Task: estimate the HSE06 hybrid DFT result for O on C's site next to Si on C's site in 4H-SiC (P63mc) (4H polytype, charge +1, spin 1/2, on the hexagonal site of C and the quasi-cubic site of C, about Cs symmetry, nucleus: Si with 4 C at 1.85 to 1.88 Å, 2.93 Å from the atom with the most spin, mean of 2 alike) (remark: this charge is never the stable one; the isotropic part lacks core polarization).
Answer: isotropic ²⁹Si hyperfine parameter A<sub>iso</sub> -32.8 MHz and axial component b of the ²⁹Si hyperfine tensor (A∥ = a + 2b) -1.93 MHz

Task: estimate the PBEsol on HSE06 geometries result for a nearest-neighbor B<sub>Si</sub>–Te<sub>Si</sub> pair in diamond cubic silicon (charge 0, spin 1/2, about Cs symmetry, nucleus: Si with 3 Si at 2.34 Å and 1 Te at 2.64 Å, 4.21 Å from the atom with the most spin) (remark: the cell is far too small for this state; sensitive to the k-mesh; the isotropic part lacks core polarization).
Answer: isotropic ²⁹Si hyperfine parameter A<sub>iso</sub> -4.60 MHz and axial component b of the ²⁹Si hyperfine tensor (A∥ = a + 2b) -5.92 MHz